Simulation summary

formula, case, theory, remark, initial-state ΔBE(O 1s) vs. the O mean in the defect-free film [eV], initial-state O 1s core-level binding energy shift relative to the same atom in the defect-free structure [eV]
"InGaZnO4 (amorphous, low density, 5.53 g/cm³)", "O atom (bonded to 1 In, 1 Ga and 1 Zn; 2.84 Å from the defect) at interstitial H (charge -1; as H on metal; nearest metals In at 1.8 Å, In at 2.0 Å, In at 3.3 Å, Zn at 3.4 Å and Ga at 3.4 Å)", r2SCAN meta-GGA, "not checked against measurements; a learned potential made the glass; usually not the lowest form at this charge; without the cell's charged background, about 0.2 eV higher per unit of positive charge; with the core hole its sign may differ", -0.54, -0.35